| Crystal | System | Functional | Remark | Result |
|---|---|---|---|---|
| H transfer from NH3* to hfac* to form Hhfac* and NH2* on the Ru(0001) surface | Hhfac: hexafluoroacetylacetone (enol), hfac: hexafluoroacetylacetonate | harmonic transition-state theory on RPBE//rev-vdW-DF2 | - | log10 of the reverse rate constant in s⁻¹ at 300 °C, per site at unit coverages 8.1 |
| reaction Cu(hfac)* + H* → Cu* + Hhfac* on Al-terminated θ-CuAl2(001) | Hhfac: hexafluoroacetylacetone (enol), hfac: hexafluoroacetylacetonate | harmonic transition-state theory on RPBE//rev-vdW-DF2 | the surface itself rearranges; a lower path, on which other bonds change too, may exist | log10 of the reverse rate constant in s⁻¹ at 300 °C, per site at unit coverages 5.2 |
| fragmentation of adsorbed Ta(CH3)Cl4 into TaCl4 and CH3 adspecies on Al-terminated Al3Ta(110) | - | harmonic transition-state theory on r2SCAN+rVV10//rev-vdW-DF2 | the same calculation in rev-vdW-DF2 missed its lab check on barriers; the program warned about an electronic state | log10 of the reverse rate constant in s⁻¹ at 300 °C, per site at unit coverages -1.0 |
| surface reaction Al(CH3)2BrCl* + TiBr3* → Ti(CH3)Br3* + Al(CH3)BrCl* on the Al-terminated γ-TiAl(110) surface | - | harmonic transition-state theory on r2SCAN+rVV10//rev-vdW-DF2 | the same calculation in rev-vdW-DF2 missed its lab check on barriers; only an estimate, as no saddle converged; the slab's lower magnetic state isn't used; further bonds break past the saddle | log10 of the reverse rate constant in s⁻¹ at 300 °C, per site at unit coverages 0.1 |
| decomposition SiF4* → SiF3* + F* over Ni-terminated δ-Ni2Si(100), indexed with b < a < c | - | harmonic transition-state theory on RPBE//rev-vdW-DF2 | - | log10 of the reverse rate constant in s⁻¹ at 300 °C, per site at unit coverages 3.1; log₁₀ of the surface reaction probability per collision from the gas phase at 300 °C -14.0 |
| the reaction RuCl4* + AlCl3* → AlCl4* + RuCl3* on Al-terminated RuAl(100) | - | harmonic transition-state theory on r2SCAN+rVV10//rev-vdW-DF2 | the same calculation in rev-vdW-DF2 missed its lab check on barriers; a bond is so stretched that an adsorbate may be little more than its pieces; close to its periodic image, so may depend on the cell's size | log10 of the reverse rate constant in s⁻¹ at 300 °C, per site at unit coverages 1.0 |
| splitting of chemisorbed SiClF into adsorbed SiF and a chlorine adatom on Si-terminated MoSi2(112) with the tetragonal structure | - | harmonic transition-state theory on r2SCAN+rVV10//rev-vdW-DF2 | the same calculation in rev-vdW-DF2 missed its lab check on barriers; the surface itself rearranges | log10 of the reverse rate constant in s⁻¹ at 300 °C, per site at unit coverages 6.9 |
| SiBr2Cl2(a) → SiBrCl2(a) + Br(a) on the Si-terminated (111) face of TiSi2, Strukturbericht C54 | - | harmonic transition-state theory on RPBE//rev-vdW-DF2 | - | log10 of the reverse rate constant in s⁻¹ at 300 °C, per site at unit coverages 1.9; log₁₀ of the surface reaction probability per collision from the gas phase at 300 °C -12.6 |
| reaction MoH((CH3)3CN)2Cl* + H* → Mo((CH3)3CN)2Cl* + H2* on Mo(110) | - | harmonic transition-state theory on RPBE//rev-vdW-DF2 | probably too high; only an estimate, as no saddle converged; further bonds break past the saddle | log10 of the reverse rate constant in s⁻¹ at 300 °C, per site at unit coverages 9.0 |
| the reaction NbCl2* + H* → NbCl* + HCl* on Si-terminated NbSi2(10-12) | - | harmonic transition-state theory on optB88-vdW//rev-vdW-DF2 | the same calculation in rev-vdW-DF2 missed its lab check on barriers | log10 of the reverse rate constant in s⁻¹ at 300 °C, per site at unit coverages 10.8 |
| detachment of acac from SiH2 in SiH2OC(CH3)(CHC(CH3)(O))* on Ir(111), with both fragments remaining adsorbed | acac: acetylacetonate | harmonic transition-state theory on rev-vdW-DF2 | this method missed its lab check on barriers; only an estimate, as no saddle converged; further bonds break past the saddle | log10 of the reverse rate constant in s⁻¹ at 300 °C, per site at unit coverages 13.1 |
| elementary step CH3I* + * → CH3* + I* on TaSi2(10-12) with Si termination | - | harmonic transition-state theory on r2SCAN+rVV10//rev-vdW-DF2 | the same calculation in rev-vdW-DF2 missed its lab check on barriers; the surface itself rearranges | log10 of the reverse rate constant in s⁻¹ at 300 °C, per site at unit coverages -8.6 |
| the reaction SiH3OC(CH3)(CHC(CH3)(O))* → acac* + SiH3* on Si-terminated NiSi2(111) | acac: acetylacetonate | harmonic transition-state theory on optB88-vdW//rev-vdW-DF2 | the same calculation in rev-vdW-DF2 missed its lab check on barriers | log10 of the reverse rate constant in s⁻¹ at 300 °C, per site at unit coverages 3.6; log₁₀ of the surface reaction probability per collision from the gas phase at 300 °C 0.0 |
| WO2Cl2* + SiI3* → WO2Cl* + SiClI3* on tetragonal WSi2(112) (Si termination) | - | harmonic transition-state theory on RPBE//rev-vdW-DF2 | an adsorbate has partly split; only an estimate, as no saddle converged; further bonds break past the saddle | log10 of the reverse rate constant in s⁻¹ at 300 °C, per site at unit coverages 1.4 |
| Si3H8* dissociation to SiH3SiHSiH3* + H* over Si-precovered, Si-terminated CoSi2(111) (16.1 adatoms/nm²) | simulation cell of 1.12 nm² in the surface plane | harmonic transition-state theory on RPBE//rev-vdW-DF2 | - | log10 of the reverse rate constant in s⁻¹ at 300 °C, per site at unit coverages 0.3; log₁₀ of the surface reaction probability per collision from the gas phase at 300 °C -12.0 |
| elementary step MoO2(NH)Br2* + H* → MoO2(NH)Br* + HBr* on β-Mo2N(001) with mixed Mo/N termination | - | harmonic transition-state theory on rev-vdW-DF2 | this method missed its lab check on barriers; the program warned about an electronic state; close to its periodic image, so may depend on the cell's size; only an estimate, as no saddle converged | log10 of the reverse rate constant in s⁻¹ at 300 °C, per site at unit coverages 7.0 |
| the reaction Co(CH3NC(CH3)NCH2)* → Co* + CH3NC(CH3)NCH2* on Co/Si-terminated CoSi(100) precovered with 6.8 SiCl per nm² | 1.17 nm² cell | harmonic transition-state theory on optB88-vdW//rev-vdW-DF2 | the same calculation in rev-vdW-DF2 missed its lab check on clean surfaces' barriers; the layer rearranges into a higher form than its reference, and a lower one may exist; an adsorbed state may be short-lived; the layer has a lower arrangement that the search missed; the saddle has no imaginary mode on a rigid slab; the layer rearranges into a lower form than its reference | log10 of the reverse rate constant in s⁻¹ at 300 °C, per site at unit coverages 7.0 |
| the reaction AlH3(N(CH3)3)* → AlH3* + N(CH3)3* on Al/Ir-terminated IrAl(110) | - | harmonic transition-state theory on rev-vdW-DF2 | this method missed its lab check on barriers; a bond is so stretched that an adsorbate may be little more than its pieces; it probably has a faster way to split | log10 of the reverse rate constant in s⁻¹ at 300 °C, per site at unit coverages 7.9 |
| reaction H2* + Br* → HBr* + H* on N-terminated ε-TaN(10-11) | - | harmonic transition-state theory on optB88-vdW//rev-vdW-DF2 | the same calculation in rev-vdW-DF2 missed its lab check on barriers; the barrier may be too low, as DFT didn't follow the whole path; a reactant or product has no intact minimum | log10 of the reverse rate constant in s⁻¹ at 300 °C, per site at unit coverages 2.9 |
| *MoF5 + *SiH3 → *MoF4 + *SiH3F on Si-terminated Mo3Si(110) | - | harmonic transition-state theory on rev-vdW-DF2 | this method missed its lab check on barriers; a bond is so stretched that an adsorbate may be little more than its pieces | log10 of the reverse rate constant in s⁻¹ at 300 °C, per site at unit coverages -0.9 |
| the reaction I2* → 2 I* on Si-terminated PtSi(011) (axes b < a < c) | - | harmonic transition-state theory on RPBE//rev-vdW-DF2 | no saddle, as the path falls straight to the products; a reactant or product has no intact minimum | log10 of the reverse rate constant in s⁻¹ at 300 °C, per site at unit coverages 3.4 |
| AlHCl(a) → AlH(a) + Cl(a) on the Rh(111) facet | - | harmonic transition-state theory on rev-vdW-DF2 | this method missed its lab check on barriers; the barrier may be far too high, as the path may not begin at the reactant's lowest pose | log10 of the reverse rate constant in s⁻¹ at 300 °C, per site at unit coverages 9.9 |
| surface reaction Al(CH3)3(ads) + ScI3(ads) → Al(CH3)3I(ads) + ScI2(ads) on Al/Sc-terminated Al3Sc(111) | - | harmonic transition-state theory on optB88-vdW//rev-vdW-DF2 | the same calculation in rev-vdW-DF2 missed its lab check on barriers; an adsorbate has partly split; the saddle is only one stage's, and another may be higher; a lower minimum than the products' lies just after the saddle; DFT didn't follow the whole path | log10 of the reverse rate constant in s⁻¹ at 300 °C, per site at unit coverages 13.1 |
| decomposition step of surface-bound cyclic C(CH2CH3)(SiH)CHCHCHCH to cyclic C(CH2CH3)(Si)CHCHCHCH plus adsorbed H on Ni/Si-terminated NiSi(111) | - | harmonic transition-state theory on RPBE//rev-vdW-DF2 | - | log10 of the reverse rate constant in s⁻¹ at 300 °C, per site at unit coverages 5.0 |